Relaxed structures from a DFT study of the reaction O-H* + O-Ni(C5H5)* → (O)2Ni* + CpH (later ligand exchange; following O-H* + NiCp2 → O-Ni(C5H5)* + CpH; the grafted Ni is bonded to one O and one OH of the surface) on amorphous SiO2 with 4.1 OH per nm²

They can include metastable forms and reference structures, such as a clean host or a free molecule. Learned potentials proposed many of the starting structures, and made any amorphous part.

A slab (H10NiO60Si29, net moment 2 μB), relaxed in r2SCAN+rVV10 with the first 34 atoms held:
100
Lattice="12.0481 0 0 -0.1842 12.0409 0 0 0 25" pbc="T T F"
H 6.495 8.504 6
H 1.397 2.37 6.221
H 5.891 4.253 6.189
H 11.44 11.547 6.236
O 0.269 11.59 6.618
O 0.771 2.226 6.933
O 8.161 3.645 7.092
H 10.634 4.226 7.212
Si 6.606 3.958 7.436
Si 6.571 8.685 7.449
Si 0.771 0.764 7.654
O 7.192 10.182 7.744
H 2.94 4.14 7.884
Si 9.444 3.98 8.027
O 5.941 2.668 8.148
O 7.549 7.546 8.092
O 5.076 8.57 8.086
O 2.237 0.405 8.21
O 6.488 5.182 8.481
O 9.145 0.083 8.704
O 11.695 0.874 8.784
O 9.067 5.368 8.81
O 3.884 10.753 8.875
O 9.703 2.679 8.951
Si 7.654 6.183 8.968
Si 7.948 10.878 9
Si 3.326 0.06 9.346
Si 10.2 1.178 9.301
Si 4.285 9.267 9.312
O 8.806 9.659 9.647
O 2.968 8.441 9.835
O 6.863 11.426 10.101
O 5.329 9.28 10.562
O 2.308 11.819 10.685
Si 3.001 4.299 9.33
O 2.997 5.894 9.456
O 4.471 1.166 9.661
Si 5.352 2.522 9.661
O 4.376 3.754 9.986
O 1.8 3.589 10.158
O 7.332 6.382 10.554
Si 2.84 7.02 10.575
O 6.52 2.645 10.805
O 10.332 1.082 10.903
Si 9.207 9.469 11.216
O 1.405 6.784 11.288
O 10.702 9.962 11.502
O 11.737 3.249 11.569
O 4.133 7.023 11.569
O 9.054 3.184 11.734
Si 1.307 3.31 11.681
O 8.986 7.955 11.701
Si 7.105 11.473 11.704
Si 10.456 2.346 11.916
Si 4.944 8.404 11.906
Si 7.629 2.438 11.959
Si 7.642 7.091 11.974
Si 2.012 0.28 12.142
O 7.919 0.867 12.063
O 8.204 10.378 12.097
O 1.961 1.914 12.221
O 0.333 11.781 12.351
O 6.394 8.01 12.468
O 1.695 4.572 12.646
O 5.851 11.291 12.706
Si 1.184 6.126 12.766
O 3.949 9.261 12.835
Si 11.472 10.535 12.804
O 7.914 6.145 13.276
O 0.312 9.297 13.328
O 2.763 11.624 13.27
O 10.649 1.81 13.415
O 11.729 6.175 13.365
O 7.223 2.804 13.518
O 2.012 7.162 13.718
O 10.433 11.177 13.89
Si 3.364 10.274 13.956
Si 1.219 8.438 14.379
Si 5.922 11.319 14.355
Si 10.34 0.632 14.478
O 9.789 7.476 14.622
O 8.75 0.781 14.804
Ni 7.5 4.319 14.769
Si 11.185 6.679 14.846
Si 8.301 6.847 14.782
O 6.18 0.798 14.857
Si 7.454 1.772 14.912
O 2.31 9.495 14.903
O 7.166 10.439 14.91
O 4.577 10.68 14.925
H 8.031 10.865 14.889
H 7.203 8.83 15.109
O 7.186 7.866 15.264
O 0.207 7.768 15.439
O 8.346 5.565 15.743
O 11.263 0.769 15.786
O 11.045 5.415 15.829
O 7.487 2.879 16.014
H 10.127 5.239 16.11
H 11.242 1.576 16.305

A slab (H10NiO60Si29), relaxed in r2SCAN+rVV10 with the first 34 atoms held:
100
Lattice="12.0481 0 0 -0.1842 12.0409 0 0 0 25" pbc="T T F"
H 6.495 8.504 6
H 1.397 2.37 6.221
H 5.891 4.253 6.189
H 11.44 11.547 6.236
O 0.269 11.59 6.618
O 0.771 2.226 6.933
O 8.161 3.645 7.092
H 10.634 4.226 7.212
Si 6.606 3.958 7.436
Si 6.571 8.685 7.449
Si 0.771 0.764 7.654
O 7.192 10.182 7.744
H 2.94 4.14 7.884
Si 9.444 3.98 8.027
O 5.941 2.668 8.148
O 7.549 7.546 8.092
O 5.076 8.57 8.086
O 2.237 0.405 8.21
O 6.488 5.182 8.481
O 9.145 0.083 8.704
O 11.695 0.874 8.784
O 9.067 5.368 8.81
O 3.884 10.753 8.875
O 9.703 2.679 8.951
Si 7.654 6.183 8.968
Si 7.948 10.878 9
Si 3.326 0.06 9.346
Si 10.2 1.178 9.301
Si 4.285 9.267 9.312
O 8.806 9.659 9.647
O 2.968 8.441 9.835
O 6.863 11.426 10.101
O 5.329 9.28 10.562
O 2.308 11.819 10.685
Si 3.01 4.304 9.33
O 3.01 5.899 9.459
O 4.47 1.167 9.659
Si 5.351 2.52 9.651
O 4.382 3.754 9.987
O 1.81 3.601 10.157
O 7.334 6.359 10.561
Si 2.831 7.023 10.575
O 6.558 2.649 10.737
O 10.34 1.086 10.901
Si 9.19 9.474 11.224
O 1.39 6.787 11.277
O 11.743 3.272 11.54
O 10.683 9.958 11.526
O 4.111 7.039 11.586
O 9.08 3.195 11.729
Si 1.309 3.323 11.677
O 8.969 7.952 11.716
Si 7.097 11.494 11.715
Si 10.481 2.35 11.915
Si 7.644 2.459 11.906
Si 4.938 8.412 11.91
Si 7.635 7.077 11.971
Si 1.999 0.287 12.137
O 7.928 0.89 12.051
O 8.167 10.365 12.092
O 1.955 1.922 12.213
O 0.324 11.785 12.337
O 6.376 7.964 12.48
O 1.693 4.588 12.646
O 5.851 11.349 12.731
Si 1.179 6.14 12.763
Si 11.432 10.575 12.825
O 3.992 9.283 12.871
O 7.923 6.132 13.304
O 2.753 11.637 13.264
O 10.727 1.822 13.403
O 7.137 2.909 13.402
O 11.728 6.179 13.382
O 0.272 9.345 13.386
O 1.999 7.2 13.697
O 10.376 11.24 13.867
Si 3.389 10.318 13.968
Si 1.218 8.475 14.383
Si 5.953 11.417 14.392
Si 10.28 0.686 14.479
Ni 7.621 4.434 14.519
O 9.805 7.505 14.626
O 6.155 0.926 14.846
O 8.737 1.061 14.778
Si 7.392 1.945 14.822
Si 8.336 6.875 14.792
Si 11.201 6.694 14.861
O 2.336 9.51 14.902
O 4.581 10.77 14.939
H 7.346 9.735 14.973
O 7.255 10.706 14.971
O 7.323 8.09 15.169
O 0.232 7.768 15.454
H 6.525 7.831 15.64
O 11.185 0.763 15.81
O 7.404 3.175 15.818
O 8.229 5.632 15.763
O 11.007 5.445 15.853
H 10.084 5.258 16.103
H 11.095 1.524 16.387

A slab (H10NiO60Si29, net moment 2 μB), relaxed in r2SCAN+rVV10 with the first 34 atoms held:
100
Lattice="12.0481 0 0 -0.1842 12.0409 0 0 0 25" pbc="T T F"
H 6.495 8.504 6
H 1.397 2.37 6.221
H 5.891 4.253 6.189
H 11.44 11.547 6.236
O 0.269 11.59 6.618
O 0.771 2.226 6.933
O 8.161 3.645 7.092
H 10.634 4.226 7.212
Si 6.606 3.958 7.436
Si 6.571 8.685 7.449
Si 0.771 0.764 7.654
O 7.192 10.182 7.744
H 2.94 4.14 7.884
Si 9.444 3.98 8.027
O 5.941 2.668 8.148
O 7.549 7.546 8.092
O 5.076 8.57 8.086
O 2.237 0.405 8.21
O 6.488 5.182 8.481
O 9.145 0.083 8.704
O 11.695 0.874 8.784
O 9.067 5.368 8.81
O 3.884 10.753 8.875
O 9.703 2.679 8.951
Si 7.654 6.183 8.968
Si 7.948 10.878 9
Si 3.326 0.06 9.346
Si 10.2 1.178 9.301
Si 4.285 9.267 9.312
O 8.806 9.659 9.647
O 2.968 8.441 9.835
O 6.863 11.426 10.101
O 5.329 9.28 10.562
O 2.308 11.819 10.685
Si 3.009 4.301 9.331
O 3.011 5.897 9.458
O 4.471 1.165 9.659
Si 5.354 2.518 9.655
O 4.381 3.751 9.988
O 1.805 3.601 10.16
O 7.337 6.365 10.563
Si 2.837 7.022 10.575
O 6.551 2.639 10.757
O 10.338 1.084 10.902
Si 9.202 9.474 11.218
O 1.398 6.785 11.28
O 10.694 9.964 11.51
O 11.739 3.263 11.554
O 4.122 7.033 11.58
Si 1.306 3.319 11.68
O 8.986 7.951 11.702
Si 7.099 11.476 11.714
O 9.069 3.182 11.753
Si 10.475 2.34 11.924
Si 7.635 2.436 11.931
Si 4.938 8.413 11.908
Si 7.641 7.095 11.968
Si 2.006 0.286 12.14
O 7.931 0.869 12.055
O 8.178 10.356 12.091
O 1.959 1.921 12.215
O 0.331 11.784 12.346
O 6.385 7.989 12.472
O 1.691 4.584 12.649
O 5.85 11.316 12.724
Si 1.183 6.137 12.764
Si 11.442 10.566 12.817
O 3.968 9.274 12.854
O 7.918 6.175 13.316
O 2.763 11.638 13.267
O 10.716 1.804 13.411
O 7.138 2.856 13.438
O 11.73 6.182 13.377
O 0.281 9.329 13.363
O 2.004 7.189 13.704
O 10.385 11.217 13.867
Si 3.384 10.306 13.961
Si 1.22 8.469 14.377
Si 5.951 11.371 14.384
Si 10.283 0.659 14.484
O 9.81 7.532 14.605
Ni 7.591 4.403 14.666
O 6.136 0.874 14.848
O 8.739 1.019 14.795
Si 7.38 1.879 14.849
Si 11.196 6.708 14.849
Si 8.338 6.908 14.797
O 2.326 9.511 14.9
O 4.584 10.724 14.935
H 7.341 9.699 14.955
O 7.261 10.674 14.958
O 7.279 8.092 15.166
O 0.23 7.774 15.45
O 11.194 0.74 15.811
O 10.989 5.456 15.835
O 8.26 5.714 15.826
O 7.384 3.054 15.912
H 6.738 7.903 15.938
H 10.069 5.332 16.138
H 11.101 1.499 16.39

A slab (H10NiO60Si29, net moment 2 μB), relaxed in r2SCAN+rVV10 with the first 34 atoms held:
100
Lattice="12.0481 0 0 -0.1842 12.0409 0 0 0 25" pbc="T T F"
H 6.495 8.504 6
H 1.397 2.37 6.221
H 5.891 4.253 6.189
H 11.44 11.547 6.236
O 0.269 11.59 6.618
O 0.771 2.226 6.933
O 8.161 3.645 7.092
H 10.634 4.226 7.212
Si 6.606 3.958 7.436
Si 6.571 8.685 7.449
Si 0.771 0.764 7.654
O 7.192 10.182 7.744
H 2.94 4.14 7.884
Si 9.444 3.98 8.027
O 5.941 2.668 8.148
O 7.549 7.546 8.092
O 5.076 8.57 8.086
O 2.237 0.405 8.21
O 6.488 5.182 8.481
O 9.145 0.083 8.704
O 11.695 0.874 8.784
O 9.067 5.368 8.81
O 3.884 10.753 8.875
O 9.703 2.679 8.951
Si 7.654 6.183 8.968
Si 7.948 10.878 9
Si 3.326 0.06 9.346
Si 10.2 1.178 9.301
Si 4.285 9.267 9.312
O 8.806 9.659 9.647
O 2.968 8.441 9.835
O 6.863 11.426 10.101
O 5.329 9.28 10.562
O 2.308 11.819 10.685
Si 3.017 4.285 9.325
O 3.011 5.882 9.449
O 4.47 1.164 9.66
Si 5.363 2.514 9.665
O 4.387 3.748 9.99
O 1.814 3.554 10.132
O 7.328 6.394 10.545
Si 2.855 7.014 10.557
O 6.525 2.617 10.805
O 10.351 1.097 10.904
O 1.405 6.778 11.249
Si 9.19 9.484 11.216
O 10.661 10.035 11.519
O 11.751 3.265 11.555
O 4.138 7.017 11.563
O 9.031 7.952 11.639
O 9.043 3.193 11.715
Si 1.322 3.285 11.655
Si 7.094 11.486 11.712
Si 10.45 2.38 11.897
Si 4.977 8.381 11.907
Si 7.623 2.442 11.983
Si 7.702 7.081 11.958
Si 1.997 0.26 12.142
O 7.95 0.862 12.059
O 8.145 10.341 12.101
O 1.962 1.895 12.224
O 0.315 11.788 12.381
O 6.419 7.957 12.49
O 1.757 4.554 12.599
Si 1.185 6.083 12.7
O 5.837 11.337 12.728
Si 11.398 10.589 12.842
O 3.996 9.22 12.877
O 8.08 6.107 13.189
O 11.725 6.035 13.301
O 2.732 11.566 13.259
O 10.647 1.88 13.411
O 0.176 9.317 13.4
O 7.184 2.816 13.502
O 1.929 7.147 13.695
O 10.362 11.268 13.91
Si 3.339 10.229 13.96
Si 1.104 8.406 14.366
Si 5.879 11.369 14.379
Si 10.296 0.732 14.486
O 8.64 8.312 14.617
Si 8.447 6.72 14.673
H 7.906 8.95 14.672
Si 7.383 1.896 14.848
O 6.152 0.85 14.894
O 8.725 0.951 14.865
Si 11.45 6.218 14.918
O 2.254 9.429 14.876
O 4.524 10.713 14.935
O 7.117 10.489 14.961
H 7.934 10.991 15.078
O 9.874 6.111 15.152
O 0.087 7.645 15.39
O 7.317 6.227 15.726
O 11.244 0.872 15.786
O 0.068 4.997 15.761
O 7.354 2.847 16.14
H 0.935 5.15 16.141
H 11.347 1.744 16.173
Ni 7.195 4.568 16.169

A slab (H10NiO60Si29, net moment 2 μB), relaxed in r2SCAN+rVV10 with the first 34 atoms held:
100
Lattice="12.0481 0 0 -0.1842 12.0409 0 0 0 25" pbc="T T F"
H 6.495 8.504 6
H 1.397 2.37 6.221
H 5.891 4.253 6.189
H 11.44 11.547 6.236
O 0.269 11.59 6.618
O 0.771 2.226 6.933
O 8.161 3.645 7.092
H 10.634 4.226 7.212
Si 6.606 3.958 7.436
Si 6.571 8.685 7.449
Si 0.771 0.764 7.654
O 7.192 10.182 7.744
H 2.94 4.14 7.884
Si 9.444 3.98 8.027
O 5.941 2.668 8.148
O 7.549 7.546 8.092
O 5.076 8.57 8.086
O 2.237 0.405 8.21
O 6.488 5.182 8.481
O 9.145 0.083 8.704
O 11.695 0.874 8.784
O 9.067 5.368 8.81
O 3.884 10.753 8.875
O 9.703 2.679 8.951
Si 7.654 6.183 8.968
Si 7.948 10.878 9
Si 3.326 0.06 9.346
Si 10.2 1.178 9.301
Si 4.285 9.267 9.312
O 8.806 9.659 9.647
O 2.968 8.441 9.835
O 6.863 11.426 10.101
O 5.329 9.28 10.562
O 2.308 11.819 10.685
Si 3.017 4.285 9.325
O 3.009 5.881 9.45
O 4.47 1.164 9.66
Si 5.363 2.514 9.666
O 4.388 3.748 9.99
O 1.814 3.551 10.132
O 7.328 6.394 10.545
Si 2.855 7.014 10.558
O 6.526 2.617 10.805
O 10.351 1.097 10.904
Si 9.19 9.484 11.216
O 1.405 6.779 11.25
O 10.661 10.034 11.519
O 11.751 3.265 11.555
O 4.138 7.017 11.563
O 9.03 7.952 11.639
O 9.044 3.193 11.715
Si 1.322 3.285 11.655
Si 7.095 11.486 11.712
Si 10.45 2.379 11.897
Si 4.977 8.381 11.908
Si 7.623 2.442 11.983
Si 7.702 7.081 11.958
Si 1.997 0.259 12.142
O 7.95 0.863 12.059
O 8.146 10.341 12.101
O 1.961 1.894 12.225
O 0.316 11.786 12.381
O 6.419 7.957 12.49
O 1.759 4.554 12.597
Si 1.186 6.083 12.7
O 5.837 11.338 12.729
Si 11.398 10.588 12.842
O 3.995 9.22 12.877
O 8.079 6.107 13.189
O 11.727 6.034 13.303
O 2.732 11.566 13.259
O 10.647 1.878 13.411
O 0.176 9.316 13.4
O 7.185 2.816 13.503
O 1.93 7.146 13.696
O 10.363 11.266 13.91
Si 3.339 10.229 13.961
Si 1.105 8.405 14.367
Si 5.879 11.369 14.379
Si 10.296 0.73 14.486
O 8.64 8.313 14.616
Si 8.447 6.721 14.673
H 7.906 8.95 14.672
Si 7.384 1.896 14.848
O 6.153 0.85 14.895
O 8.725 0.95 14.864
Si 11.45 6.217 14.92
O 2.254 9.429 14.876
O 4.524 10.713 14.935
O 7.117 10.489 14.961
H 7.933 10.991 15.077
O 9.874 6.112 15.152
O 0.088 7.644 15.391
O 7.316 6.227 15.725
O 11.243 0.869 15.786
O 0.064 4.997 15.766
O 7.356 2.846 16.14
H 0.93 5.147 16.147
H 11.346 1.74 16.176
Ni 7.197 4.567 16.166
